Computed values

formula; symmetry; case; method; remark; result
w-AlN; -; pair made of a magnesium dopant on an aluminum site and the hydrogen interstitial, -1 charge state, S = 1/2, symmetry close to Cs; r2SCAN on HSE06 geometries; this charge is never the stable one; "sum of Al atomic spin populations 0.08 electrons; sum of H atomic spin populations 0.51 electrons; sum of Mg atomic spin populations 0.00 electrons; sum of N atomic spin populations 0.41 electrons"
alpha-Al₂O₃; R-3c; pair made of a gallium dopant on an aluminum site and an oxygen vacancy defect, q = +1, S = 1/2, approximately C1 symmetry; PBEsol on HSE06 geometries; this charge is never the stable one; "sum of Al atomic spin populations 0.31 electrons; sum of Ga atomic spin populations 0.30 electrons; sum of O atomic spin populations 0.39 electrons"